Simulation summary

When SiN(CH3)2* → N(CH3)2* + Si* on Mo(110) is calculated with RPBE//rev-vdW-DF2, the intrinsic activation energy of the surface step, from the adsorbed reactant is 0.99 eV.
When the reaction Al(N(CH3)2)(dmap)* → Al(N(CH3)2)* + dmap* on Al/Ni-terminated NiAl(110) (dmap: 1-dimethylamino-2-propoxide) is calculated with r2SCAN+rVV10//rev-vdW-DF2 (remark: the same calculation in rev-vdW-DF2 missed its lab check; a much lower path may exist; DFT didn't follow the whole path), the intrinsic activation energy of the surface step, from the adsorbed reactant is 1.84 eV.
When CH3CH(CH3)NCH* → CH3CH(CH3)NC* + H* on Ni(111) is calculated with r2SCAN+rVV10//rev-vdW-DF2 (remark: the same calculation in rev-vdW-DF2 missed its lab check), the intrinsic activation energy of the surface step, from the adsorbed reactant is 0.76 eV.
When the reaction Ir(EtCp)* → Ir(cyclo[C(CHCH3)CHCHCHCH])* + H* on Ir(211) is calculated with r2SCAN+rVV10//rev-vdW-DF2 (remark: the same calculation in rev-vdW-DF2 missed its lab check), the intrinsic activation energy of the surface step, from the adsorbed reactant is 0.50 eV.
When the H-elimination step cyclo[CCCH2CH2CCCH2CH]* → cyclo[CCCH2CH2CCCHCH]* + H* on an Ru(0001) slab is calculated with optB88-vdW//rev-vdW-DF2 (remark: the same calculation in rev-vdW-DF2 missed its lab check), the intrinsic activation energy of the surface step, from the adsorbed reactant is 0.84 eV.
When CH3CCHCCH3* → CH3CCHCCH2* + H* on the Al-terminated θ-CuAl2(001) surface is calculated with RPBE//rev-vdW-DF2, the intrinsic activation energy of the surface step, from the adsorbed reactant is 1.24 eV.
We ran rev-vdW-DF2 on CH3NC(CH3)NCH2 loss from surface-bound Co(CH3NC(CH3)NCH2), with both fragments remaining adsorbed, on Co/Si-terminated CoSi(100) (remark: this method missed its lab check) and found that its intrinsic activation energy of the surface step, from the adsorbed reactant is 0.75 eV.
We ran rev-vdW-DF2 on the reaction Ti(NH3)F4* → Ti(NH3)F3* + F* on N/Ti-terminated TiN(100) (remark: this method missed its lab check) and found that its intrinsic activation energy of the surface step, from the adsorbed reactant is 1.47 eV.
When the elementary step SiClI2* + * → SiI2* + Cl* on Mo3Si(110) with Si termination is calculated with r2SCAN+rVV10//rev-vdW-DF2 (remark: the same calculation in rev-vdW-DF2 missed its lab check), the intrinsic activation energy of the surface step, from the adsorbed reactant is 0.70 eV.
We ran r2SCAN+rVV10//rev-vdW-DF2 on the surface reaction BC(ads) → B(ads) + C(ads) on RuAl(100) with Al termination (remark: the same calculation in rev-vdW-DF2 missed its lab check) and found that its intrinsic activation energy of the surface step, from the adsorbed reactant is 2.28 eV.
We ran optB88-vdW//rev-vdW-DF2 on the reaction Ta(NH)I2* → Ta(HI)NI* on N-terminated ε-TaN(10-11) (remark: the same calculation in rev-vdW-DF2 missed its lab check) and found that its intrinsic activation energy of the surface step, from the adsorbed reactant is 2.64 eV.
When the reaction SiBrCl3* → SiCl3* + Br* on Si-terminated tetragonal WSi2(112) is calculated with rev-vdW-DF2 (remark: this method missed its lab check), the intrinsic activation energy of the surface step, from the adsorbed reactant is 0.39 eV and the ETS − E(gas-phase reactant) is -0.06 eV.